Simulation summary

* gaseous AlH2(nPr), name: dihydrido(propyl)aluminium: binary-encounter-Bethe (BEB) theory on G0W0 levels//ωB97X-D3(BJ) (remark: not checked against measurements) electron-impact TICS at 100 eV 12.4 Å², electron-impact TICS at 200 eV 9.48 Å², electron-impact TICS at 500 eV 5.39 Å², electron-impact TICS at 1000 eV 3.22 Å²
* gaseous SiCl(OSiH3), name: chloro(siloxo)silicon: binary-encounter-Bethe (BEB) theory on G0W0 levels//ωB97X-D3(BJ) (remark: not checked against measurements) electron-impact TICS at 100 eV 11.7 Å², electron-impact TICS at 200 eV 9.04 Å², electron-impact TICS at 500 eV 5.18 Å², electron-impact TICS at 1000 eV 3.10 Å²
* gaseous Si(tBu)F3, name: (tert-butyl)trifluorosilane: binary-encounter-Bethe (BEB) theory on G0W0 levels//ωB97X-D3(BJ) (remark: not checked against measurements) electron-impact TICS at 100 eV 16.3 Å², electron-impact TICS at 200 eV 13.7 Å², electron-impact TICS at 500 eV 8.43 Å², electron-impact TICS at 1000 eV 5.21 Å²
* gaseous NClBr2, name: dibromochloroamine: binary-encounter-Bethe (BEB) theory on G0W0 levels//ωB97X-D3(BJ) (remark: not checked against measurements) electron-impact TICS at 100 eV 12.9 Å², electron-impact TICS at 200 eV 9.88 Å², electron-impact TICS at 500 eV 5.62 Å², electron-impact TICS at 1000 eV 3.36 Å²
* gaseous TaCl4Br, name: bromotetrachlorotantalum: binary-encounter-Bethe (BEB) theory on G0W0 levels//ωB97X-D3(BJ) (remark: not checked against measurements) electron-impact TICS at 100 eV 20.9 Å², electron-impact TICS at 200 eV 16.0 Å², electron-impact TICS at 500 eV 9.14 Å², electron-impact TICS at 1000 eV 5.47 Å²
* gaseous YCl3(thf), name: trichloro(tetrahydrofuran)yttrium: binary-encounter-Bethe (BEB) theory on Hartree-Fock orbitals with an ωB97M-V threshold (remark: not checked against measurements) electron-impact TICS at 100 eV 22.9 Å², electron-impact TICS at 200 eV 18.2 Å², electron-impact TICS at 500 eV 10.7 Å², electron-impact TICS at 1000 eV 6.46 Å²
* gaseous In(CH2tBu)Cl2, name: dichloro(neopentyl)indium: binary-encounter-Bethe (BEB) theory on G0W0 levels//ωB97X-D3(BJ) (remark: not checked against measurements) electron-impact TICS at 100 eV 24.4 Å², electron-impact TICS at 200 eV 19.3 Å², electron-impact TICS at 500 eV 11.4 Å², electron-impact TICS at 1000 eV 6.91 Å²
* gaseous TiCl2Br2, name: dibromodichlorotitanium: binary-encounter-Bethe (BEB) theory on G0W0 levels//ωB97X-D3(BJ) (remark: not checked against measurements) electron-impact TICS at 100 eV 17.3 Å², electron-impact TICS at 200 eV 13.3 Å², electron-impact TICS at 500 eV 7.61 Å², electron-impact TICS at 1000 eV 4.56 Å²
* gaseous ZrCl3(O2CH), name: trichloro(formato)zirconium: binary-encounter-Bethe (BEB) theory on G0W0 levels//ωB97X-D3(BJ) (remark: not checked against measurements) electron-impact TICS at 100 eV 18.3 Å², electron-impact TICS at 200 eV 14.7 Å², electron-impact TICS at 500 eV 8.70 Å², electron-impact TICS at 1000 eV 5.29 Å²
* gaseous GeCl(NH2), name: amidochlorogermanium: binary-encounter-Bethe (BEB) theory on G0W0 levels//ωB97X-D3(BJ) (remark: not checked against measurements) electron-impact TICS at 100 eV 9.49 Å², electron-impact TICS at 200 eV 7.22 Å², electron-impact TICS at 500 eV 4.10 Å², electron-impact TICS at 1000 eV 2.45 Å²
* gaseous SnMe3(NCO), name: (isocyanato)trimethyltin: binary-encounter-Bethe (BEB) theory on G0W0 levels//ωB97X-D3(BJ) (remark: not checked against measurements) electron-impact TICS at 100 eV 17.5 Å², electron-impact TICS at 200 eV 13.9 Å², electron-impact TICS at 500 eV 8.15 Å², electron-impact TICS at 1000 eV 4.94 Å²
* gaseous SnCl3(hfac), name: trichloro(hexafluoroacetylacetonato)tin: binary-encounter-Bethe (BEB) theory on G0W0 levels//ωB97X-D3(BJ) (remark: not checked against measurements) electron-impact TICS at 100 eV 29.7 Å², electron-impact TICS at 200 eV 25.2 Å², electron-impact TICS at 500 eV 15.7 Å², electron-impact TICS at 1000 eV 9.74 Å²